AlTlF4 (No. 123), point defect O_{F} (1-fold site), x_O = 3.12% by DFT (PBEsol) → total spin moment ms of the cell 1 Bohr magnetons, largest on-site spin moment 0.514 Bohr magnetons